intermetallic Mn2CoAl (F-43m), (110) face by RPBE → adsorption energy of atomic carbon at the GGA-RPBE level 1.478 eV, RPBE adsorption energy of CH3 0.47 eV, RPBE adsorption energy difference ΔE_C − ΔE_CH3 1.01 eV
intermetallic La2Cu7Ga3 (P2/m), (001) face by RPBE → adsorption energy of atomic carbon at the GGA-RPBE level 2.68 eV